First-principles data

According to AFQMC on cohesion (against r2SCAN), TlCl in #225 has a change in cohesive energy on going from DFT to auxiliary-field QMC of 0.16 eV per atom.
According to AFQMC on cohesion (against r2SCAN), Cs$_2$NaCuH$_6$ in #139 has a change in cohesive energy on going from DFT to auxiliary-field QMC of -0.05 eV per atom.
According to AFQMC on cohesion (against r2SCAN), NaTlO$_2$ in #166 has a change in cohesive energy on going from DFT to auxiliary-field QMC of 0.05 eV per atom.
At the AFQMC on cohesion (against r2SCAN) level, SbAs$_7$ in #1 shows a change in cohesive energy on going from DFT to auxiliary-field QMC of 0.09 eV per atom.